a 6-atom Ir cluster on Ru(0001), lowest heaped or upright form
functional: r²SCAN+rVV10
minimum Ir–Ir distance within the cluster: 2.42 Å
distance to the nearest surface Ru atom: 2.47 Å
cluster charge by Bader (QTAIM) partitioning: -0.99 e
ms of the cluster (Hirshfeld, net): 0.5 μB
adhesion energy from a single-point free-cluster reference at the supported geometry (positive if bound): 18.16 eV

cluster of 3 Ir atoms on the bare TaC(100) surface, most stable horizontal arrangement
functional: r²SCAN+rVV10
minimum Ir–Ir distance within the cluster: 2.60 Å
distance to the nearest surface C atom: 1.89 Å
cluster charge by Bader (QTAIM) partitioning: -1.47 e
ms of the cluster (Hirshfeld, net): 0.0 μB
adhesion energy from a single-point free-cluster reference at the supported geometry (positive if bound): 13.04 eV

4-atom Ir cluster on CH₃-terminated Si(111), with one CH₃ per top-layer Si atom, most stable horizontal arrangement
functional: r²SCAN+rVV10
minimum Ir–Ir distance within the cluster: 2.31 Å
distance to the nearest surface H atom: 3.02 Å
cluster charge by Bader (QTAIM) partitioning: -0.16 e
ms of the cluster (Hirshfeld, net): 7.6 μB
adhesion energy from a single-point free-cluster reference at the supported geometry (positive if bound): 0.71 eV

Ir cluster with 3 atoms on Ti(0001), most stable horizontal arrangement
functional: DFT (PBEsol)
remark: includes a change of the slab's own moment; the program warned about an electronic state; the slab's magnetism may be an artefact
minimum Ir–Ir distance within the cluster: 2.71 Å
distance to the nearest surface Ti atom: 2.31 Å
ms of the cluster (Hirshfeld, net): 0.0 μB
adhesion energy from a single-point free-cluster reference at the supported geometry (positive if bound): 20.77 eV

a 3-atom Ir cluster on α-cristobalite SiO2(101) with 4.9 Cl per nm², lowest heaped or upright form
functional: r²SCAN+rVV10
minimum Ir–Ir distance within the cluster: 2.35 Å
distance to the nearest surface Cl atom: 2.40 Å
cluster charge by Bader (QTAIM) partitioning: -0.06 e
ms of the cluster (Hirshfeld, net): 2.9 μB
adhesion energy from a single-point free-cluster reference at the supported geometry (positive if bound): 1.80 eV

4-atom iridium nucleus on clean TiN(111) (Ti-terminated), most stable horizontal arrangement
functional: DFT (PBEsol)
remark: includes a change of the slab's own moment; the slab's magnetism may be an artefact
minimum Ir–Ir distance within the cluster: 2.84 Å
distance to the nearest surface Ti atom: 2.36 Å
cluster charge by Bader (QTAIM) partitioning: -4.17 e
ms of the cluster (Hirshfeld, net): 0.0 μB
adhesion energy from a single-point free-cluster reference at the supported geometry (positive if bound): 27.09 eV

Ir 2-atom cluster on dimerized Ge(100)-(2×1) carrying a single H on every dimer atom, lowest-energy configuration found, surface reaction allowed
functional: r²SCAN+rVV10
remark: may include a change of the surface itself; it reacts with the surface, and a lower structure may well be missing
minimum Ir–Ir distance within the cluster: 2.59 Å
distance to the nearest surface H atom: 1.79 Å
cluster charge by Bader (QTAIM) partitioning: -0.89 e
ms of the cluster (Hirshfeld, net): 0.0 μB
adhesion energy from a single-point free-cluster reference at the supported geometry (positive if bound): 8.94 eV

a 3-atom Ir cluster on bare RuO2(110), lowest heaped or upright form
functional: DFT (PBEsol)
remark: the slab's magnetism may be an artefact
minimum Ir–Ir distance within the cluster: 2.32 Å
distance to the nearest surface O atom: 2.00 Å
cluster charge by Bader (QTAIM) partitioning: 0.90 e
ms of the cluster (Hirshfeld, net): 0.0 μB
adhesion energy from a single-point free-cluster reference at the supported geometry (positive if bound): 7.59 eV

cluster of 3 Ir atoms on the bare NiAl(110) surface, most stable three-dimensional or standing geometry
functional: r²SCAN+rVV10
minimum Ir–Ir distance within the cluster: 2.39 Å
distance to the nearest surface Ni atom: 2.46 Å
cluster charge by Bader (QTAIM) partitioning: -2.38 e
ms of the cluster (Hirshfeld, net): 1.4 μB
adhesion energy from a single-point free-cluster reference at the supported geometry (positive if bound): 8.73 eV

a 4-atom Ir cluster on monolayer MoSe2, lowest heaped or upright form
functional: r²SCAN+rVV10
minimum Ir–Ir distance within the cluster: 2.51 Å
distance to the nearest surface Se atom: 2.35 Å
cluster charge by Bader (QTAIM) partitioning: -0.18 e
ms of the cluster (Hirshfeld, net): 2.6 μB
adhesion energy from a single-point free-cluster reference at the supported geometry (positive if bound): 5.71 eV

clean α-MoO₃(010) surface with an adsorbed Ir_6 cluster, most stable three-dimensional or standing geometry
functional: r²SCAN+rVV10
minimum Ir–Ir distance within the cluster: 2.33 Å
distance to the nearest surface O atom: 1.88 Å
cluster charge by Bader (QTAIM) partitioning: 1.86 e
ms of the cluster (Hirshfeld, net): 0.7 μB
adhesion energy from a single-point free-cluster reference at the supported geometry (positive if bound): 6.33 eV

a 5-atom Ir cluster on hydroxylated α-Al2O3(0001), with 15.3 bridging OH per nm², lowest flat-lying form
functional: r²SCAN+rVV10
remark: the flat form isn't level
minimum Ir–Ir distance within the cluster: 2.21 Å
distance to the nearest surface O atom: 2.11 Å
cluster charge by Bader (QTAIM) partitioning: -0.10 e
ms of the cluster (Hirshfeld, net): 2.9 μB
adhesion energy from a single-point free-cluster reference at the supported geometry (positive if bound): 3.18 eV

a 2-atom Ir cluster on bare AlN(10-10), lowest flat-lying form
functional: r²SCAN+rVV10
minimum Ir–Ir distance within the cluster: 2.40 Å
distance to the nearest surface N atom: 2.01 Å
cluster charge by Bader (QTAIM) partitioning: -0.74 e
ms of the cluster (Hirshfeld, net): 0.1 μB
adhesion energy from a single-point free-cluster reference at the supported geometry (positive if bound): 6.02 eV

a 4-atom Ir cluster on monolayer MoS2, lowest flat-lying form
functional: r²SCAN+rVV10
minimum Ir–Ir distance within the cluster: 2.34 Å
distance to the nearest surface S atom: 2.15 Å
cluster charge by Bader (QTAIM) partitioning: 0.36 e
ms of the cluster (Hirshfeld, net): 0.0 μB
adhesion energy from a single-point free-cluster reference at the supported geometry (positive if bound): 5.57 eV

Ir cluster with 5 atoms on Cu(111), most stable three-dimensional or standing geometry
functional: r²SCAN+rVV10
minimum Ir–Ir distance within the cluster: 2.43 Å
distance to the nearest surface Cu atom: 2.50 Å
cluster charge by Bader (QTAIM) partitioning: -0.62 e
ms of the cluster (Hirshfeld, net): 3.7 μB
adhesion energy from a single-point free-cluster reference at the supported geometry (positive if bound): 10.36 eV

cluster of 3 Ir atoms on the bare TiC(100) surface, most stable horizontal arrangement
functional: r²SCAN+rVV10
minimum Ir–Ir distance within the cluster: 2.51 Å
distance to the nearest surface C atom: 1.86 Å
cluster charge by Bader (QTAIM) partitioning: -0.95 e
ms of the cluster (Hirshfeld, net): 0.0 μB
adhesion energy from a single-point free-cluster reference at the supported geometry (positive if bound): 11.17 eV